Simulation summary

orthorhombic CdSeSn (#67)
functional: r²SCAN+rVV10
CIELAB a* − b*: -0.3

hexagonal Mn<sub>3</sub>Ni<sub>2</sub>O<sub>8</sub> (#186), (0001) surface
functional: r²SCAN+U+rVV10
remark: may be polar
surface energy: 1.10 J/m²

monoclinic Ga<sub>11</sub>La<sub>6</sub>NbO<sub>28</sub> (#5)
functional: DFT-r2SCAN
bulk modulus: 138 GPa

monoclinic AsAuO<sub>4</sub> (#15)
functional: Boltzmann equation in r²SCAN
off-diagonal share of the lattice thermal conductivity at 300 K from r2SCAN Boltzmann transport: 2.90 %
lattice thermal conductivity anisotropy ratio κ<sub>max</sub>/κ<sub>min</sub> at 300 K (BTE, r2SCAN): 3.07
lattice thermal conductivity along the least conductive direction at 300 K (BTE, r2SCAN): 3.92 W m-1 K-1
mode-averaged phonon linewidth normalized by frequency at 300 K with the r2SCAN meta-GGA: 1.6 %
directionally averaged lattice contribution to the thermal conductivity at 300 K (DFT, r2SCAN): 8.42 W m-1 K-1

tetragonal HoSiTi (#129)
functional: DFT-r2SCAN
elastic shear modulus: 61 GPa
Young modulus: 151 GPa

cubic Co<sub>3</sub>Ni<sub>13</sub> (#229)
functional: r²SCAN+rVV10
hyperbolic bandwidth: 0.00 eV
metric chroma (C*): 3
L* colour parameter: 85
colour coordinate a*: 1
b*: -2
smallest principal plasma frequency ħω_p: 6.44 eV

triclinic Cu<sub>2</sub>MgO<sub>8</sub>P<sub>2</sub> (#2)
functional: r²SCAN+U
mass per unit volume: 4.06 g/cc
signed distance to the hull of all other phases (positive above): 33 meV per atom

Zn4TeSe3 (P-43m)
functional: DD-r²SCANH with spin-orbit coupling
difference between the lowest direct and fundamental band gaps (E<sub>dir</sub> − E<sub>g</sub>) in DD-r2SCANH: 0.00 eV

tetragonal As<sub>2</sub>BeGe (#122)
functional: HSEsol
electronic contribution to the dielectric constant: 10.56
lowest zone-center optical phonon frequency: 105 cm^-1
highest Γ-point phonon frequency including LO–TO splitting: 569 cm^-1

CuFeO3 (C2/m), gap: HSE06, wavelength: 193, thickness: 500
functional: r²SCAN+U with independent particles and HSE06's gap
polarization-dependent absorption edge shift: 0.04 eV
optical absorption coefficient α at 193 nm: 101.55 per μm
maximum theoretical power conversion efficiency (PCE) of a solar absorber layer 500 nm thick: 29.8 %
electronic contribution to the relative permittivity at the independent-particle level: 9.16

orthorhombic Ba<sub>3</sub>CCl<sub>4</sub>O<sub>3</sub> (#62)
functional: DFT-r2SCAN
volume: 22.8 Å³ per atom

tetragonal CdMgSe<sub>2</sub> (#115)
functional: Boltzmann equation in r²SCAN
lattice thermal conductivity anisotropy ratio κ<sub>max</sub>/κ<sub>min</sub> at 300 K (BTE, r2SCAN): 1.21
lattice thermal conductivity along the least conductive direction at 300 K (BTE, r2SCAN): 6.66 W m-1 K-1
mode-averaged phonon linewidth normalized by frequency at 300 K with the r2SCAN meta-GGA: 1.1 %
r2SCAN BTE lattice thermal conductivity at 300 K, averaged over x, y and z: 7.61 W m-1 K-1